Ta4N5 in I4/m, O trapped at a vacancy of N, the lowest of the inequivalent N sites by DFT (r2SCAN) (remark: not checked against measurements) -> log10 of the vacancies per host atom needed to trap half of the O (100 °C) -65.5, log10 of the vacancies per host atom needed to trap half of the O (400 °C) -36.4, log10 of the vacancies per host atom needed to trap half of the O (800 °C) -23.0
CoSi2 in Fm-3m, O trapped at a vacancy of Co by PBEsol on rescaled r2SCAN geometries (remark: not checked against measurements) -> log10 of the vacancies per host atom needed to trap half of the O (100 °C) -15.5, log10 of the vacancies per host atom needed to trap half of the O (400 °C) -8.6, log10 of the vacancies per host atom needed to trap half of the O (800 °C) -5.3